Sr3Pd4Sb4 [Immm], neutral Sb vacancy (5-fold site), 33-atom cell / HSE06 / average DOS within approximately ±0.4 eV of the Fermi level: 0.392 states/eV per atom
Zr2Ni2In(110) slab [Cmmm, No. 65], 15.0 Å film / r²SCAN+rVV10 / average DOS within approximately ±0.2 eV of the Fermi level: 0.770 states/eV per atom